formula, functional, remark, result
a-GeAsTe (atomic ratio Ge:As:Te = 11:30:59), r2SCAN+rVV10, a learned potential made the glass; this method failed its lab check; its conductivities tend to be low, vibrational thermal conductivity at 100 K in the Allen–Feldman model 0.116 W m-1 K-1; vibrational thermal conductivity at 150 K in the Allen–Feldman model 0.121 W m-1 K-1; vibrational thermal conductivity at 200 K in the Allen–Feldman model 0.122 W m-1 K-1; vibrational thermal conductivity at 250 K in the Allen–Feldman model 0.123 W m-1 K-1; vibrational thermal conductivity at 400 K in the Allen–Feldman model 0.124 W m-1 K-1; vibrational thermal conductivity at 500 K in the Allen–Feldman model 0.124 W m-1 K-1
a-Hf27.3Si6O66.7, r2SCAN+rVV10, a learned potential made the glass; this method failed its lab check; its conductivities tend to be low, vibrational thermal conductivity at 600 K in the Allen–Feldman model 0.890 W m-1 K-1